Simulation summary

Q: What does PET-OMAD-S (machine-learned potential) give for Pb4CdSTe4 (R-3m)?
A: The bulk modulus is 45 GPa.

Task: estimate the PET-MAD-S 1.6 (machine-learned potential) result for MoPt₂Ag (P4/mmm).
Answer: bulk modulus 160 GPa

Task: estimate the PET-OMat-S (machine-learned potential) result for CoPd₃PtNi₄ (Fmm2).
Answer: bulk modulus 178 GPa

Q: What does SevenNet-l3i5 (machine-learned potential) give for Ba₂Y₄Se₃S₃ (C2/m)?
A: The bulk modulus is 63 GPa.

Task: estimate the PET-OMat-S (machine-learned potential) result for Co₂Pd₃Ni (P3m1).
Answer: bulk modulus 177 GPa

Task: estimate the PET-OMat-S (machine-learned potential) result for Pd₃RhNi₄As₂P₂ (I4mm).
Answer: bulk modulus 164 GPa

Task: estimate the GFN1-xTB (tight binding) result for InGa₂AlP₂As₂ (Fmm2).
Answer: bulk modulus 68 GPa

Task: estimate the PET-MAD-S 1.6+D3(BJ) (machine-learned potential) result for InGa₅Se₅S (Cm).
Answer: bulk modulus 33 GPa

Q: What does PET-OMAD-S (machine-learned potential) give for Sc7TiMo2Al6 (C2)?
A: The bulk modulus is 87 GPa.

Task: estimate the PET-OMat-S (machine-learned potential) result for Cu₃AgCd₂I₈ (C2).
Answer: bulk modulus 15 GPa

When Zn3V2O8 (Cmce) is measured, the bulk modulus is 120 GPa (298 K, X-ray diffraction).
Task: estimate the DFT (PBEsol) result for Zn3V2O8 (R-3m).
Answer: bulk modulus 133 GPa

Q: What does DFT (PBEsol) give for LaY3Sn4 (Cm)?
A: The bulk modulus is 69 GPa.

Task: estimate the DFT (PBEsol) result for TiSb₂P₂ (Amm2).
Answer: bulk modulus 78 GPa

Q: What does DFT (PBEsol) give for RhPt₃Zn₄ (P4/mmm)?
A: The bulk modulus is 205 GPa.

Q: What does DFT (PBEsol) give for Nb₂Co₂GaSb (I4̄2d)?
A: The bulk modulus is 180 GPa.

Q: What does PET-OMat-S (machine-learned potential) give for Au₆InBi₅ (R32)?
A: The bulk modulus is 69 GPa.